Calculations on AlRu$_{3}$Ti$_{2}$ (space group P4/mmm) with mBEEF yield a formation energy of -0.9 eV/atom.
Calculations on CuKO (space group I4/mmm) with DFT (LDA) (remark: doubtful: it includes the strain energy of another functional's geometry) yield a formation energy of -1.1 eV/atom.
Calculations on Ag6Ga (space group C2/m) with DFT-PBEsol yield a formation energy of 0.0 eV/atom.
Calculations on Ti$_{4}$NO (space group P2/m) with DFT-PBEsol yield a formation energy of -1.7 eV/atom.
Calculations on In$_{3}$Fe$_{2}$Mn (space group Cmmm) with r²SCAN+rVV10 yield a formation energy of 0.1 eV/atom.
With DFT-HSE06, we obtain for Zn$_{4}$CdSe$_{2}$Te$_{3}$ (space group R3m) a formation energy of -0.7 eV/atom.
With MACE-MPA-0+D3(BJ) (machine-learned potential), we obtain for Zn3PCl2I (space group Pm) a formation energy of -0.8 eV/atom.
With DFT-PBEsol, we obtain for Lu$_{2}$Se$_{3}$ (space group R$\bar{3}$c) a formation energy of -1.8 eV/atom.
Calculations on Ca$_{6}$Te$_{2}$Se$_{3}$ (space group C2/m) with DFT-HSE06 yield a formation energy of -1.8 eV/atom.
Calculations on Pb$_{2}$La$_{2}$S$_{3}$OCl$_{2}$ (space group Pm) with DFT-PBEsol yield a formation energy of -1.7 eV/atom.
With DFT-HSE06, we obtain for MgSrBaP$_{2}$ (space group Cmc2$_{1}$) a formation energy of -1.2 eV/atom.
With r²SCAN+SOC, we obtain for ScZrZn4Ga2 (space group P-6m2) a formation energy of -0.3 eV/atom.
With DFT-HSE06, we obtain for MoSnTe$_{4}$ (space group Cm) (remark: doubtful: it includes the strain energy of another functional's geometry) a formation energy of 0.0 eV/atom.
With DFT-r2SCAN, we obtain for YK$_{2}$O$_{6}$I (space group Fm$\bar{3}$m) a formation energy of -1.9 eV/atom.
With DFT-PBEsol, we obtain for Sn$_{2}$CuAuPd (space group P3m1) a formation energy of -0.2 eV/atom.
With DFT-HSE06, we obtain for Zn$_{2}$Mg$_{2}$S$_{3}$Se (space group P3m1) a formation energy of -1.2 eV/atom.
With LAK, we obtain for AgBaSb (space group P6$_{3}$/mmc) (remark: doubtful: it includes the strain energy of another functional's geometry) a formation energy of -0.8 eV/atom.
Calculations on Fe$_{3}$SnGe$_{2}$ (space group P6/mmm) with r²SCAN+rVV10 yield a formation energy of 0.0 eV/atom.
With BLYP, we obtain for Sn$_{5}$Te (space group C2/m) (remark: doubtful: it includes the strain energy of another functional's geometry) a formation energy of 0.3 eV/atom.
Calculations on InCdCsBr$_{2}$Cl$_{4}$ (space group C2) with PET-OMat-S (machine-learned potential) yield a formation energy of -1.4 eV/atom.
Calculations on K2N3I (space group P4/mbm) with DFT (LDA) (remark: doubtful: it includes the strain energy of another functional's geometry) yield a formation energy of -1.0 eV/atom.
Calculations on Ba2HgBiSb (space group P21/m) with DFT-r2SCAN yield a formation energy of -0.9 eV/atom.
With DFT-PBEsol, we obtain for HgMg$_{6}$O$_{7}$ (space group Immm) a formation energy of -2.4 eV/atom.
With MACE-MPA-0 (machine-learned potential), we obtain for AlCuRh$_{2}$ (space group P4/mmm) a formation energy of -0.5 eV/atom.